With BEEF-vdW, we obtain for a Ga(Sb) center in SrRu4Sb12 (strontium ruthenium antimonide) (Im-3) (1 of 24 replaced) a density of states within about 0.4 eV of the Fermi level of 0.454 states/eV per atom.

Calculations on an atomically thin sheet of CuSe2Cl (P2_1/c) (5 ML) with r2SCAN+D3(BJ)-ATM yield a mean electron mass of 0.92 m_e.

With DFT (r2SCAN), we obtain for a neutral V(B) center in tungsten hemiboride (W2B) (I4/mcm) (24-atom supercell) a mean outward shift of the defect site's first shell of neighbours of -0.031 Å and a largest shift of a host atom of 0.055 Å.

Calculations on the (11-20) surface plane of cesium hexafluoroiodate(V) (CsIF6) (R-3) (film thickness 16.2 Å) with DFT (r2SCAN) yield a mean distance to the nearest neighbour of 2.100 Å, a distance between the film's outermost nuclei of 14.17 Å and a shortest distance between two atoms of 1.894 Å.